bare Si(100), with buckled dimers (p(2×2)), reaction H2O → OH* + H* (dissociative adsorption), 1.18 nm² cell | HSE06-D3(BJ)//r2SCAN+rVV10 (remark: its k-points omit Γ, so the gap may be too wide; the path was followed in a higher electronic state) | calculated post-reaction bandgap of the thin slab with surface states included and the products still adsorbed 0.92 eV